First-principles data

r2SCAN+rVV10 run on C28H18N6 (#2) finished: electrons per atom (filled shells, C 2p) = 2.7, band centre from the valence band top (filled shells, C 2p) = -5.56 eV, electrons per atom (filled shells, H 1s) = 0.6, band centre from the valence band top (filled shells, H 1s) = -6.24 eV, electrons per atom (filled shells, N 2p) = 3.6, band centre from the valence band top (filled shells, N 2p) = -4.87 eV